Calculated properties

formula, space group, case, lab value, functional, remark, result
tetragonal ScY4S4, I4/m, -, -, HISS, -, density of states within about 0.4 eV of the Fermi level 0.482 states/eV per atom
monoclinic AlAsSe3, C2/m, "neutral Ar interstitial, 30-atom supercell", -, rVV10, -, calculated widest gap near the Fermi level 0.691 eV; calculated gap between filled and empty levels 0.691 eV
rhombohedral Bi2PbPo4, R-3m, "neutral Pb-on-Bi antisite, vs. pure elements, 28 atoms/cell", -, r2SCAN+rVV10, -, formation energy 0.03 eV
hexagonal GaCuPdY3Mg3, P-6, -, -, LDA, doubtful: it includes the strain energy of another functional's geometry, formation energy -0.46 eV/atom
(11-20)-oriented rhombohedral Li4NaNBr2 surface, R-3m, 7.6 Å thick layer, -, r2SCAN, -, surface energy 0.32 J/m2
tetragonal RhIr9Nb2, P4/mmm, -, -, LDA, -, formation energy -0.40 eV/atom
MgYPt2Si2, P-3m1, -, -, MACE-MPA-0 (machine-learned potential), -, bulk modulus 108 GPa
ScCo2Sn, Fm-3m, -, a = 6.19 Å (298 K), PBEsol, -, lattice constant a 6.119 Å
(100)-oriented tetragonal CaSr2BaSb2O surface, I4mm, 12.3 Å thick layer, -, r2SCAN, -, surface energy 0.74 J/m2
RbNiBr3, P63/mmc, "(10-10) surface, 6.3 Å film", -, HSE06, not the ground state, electron affinity 2.77 eV
triclinic Zr4Hf2S3, P-1, -, -, r2SCAN, -, volume 20.0 Å³/atom
(11-20)-oriented hexagonal AlMgB4 surface, P6/mmm, 4.5 Å thick layer, -, TASK, -, density of states within about 0.2 eV of the Fermi level 0.222 states/eV per atom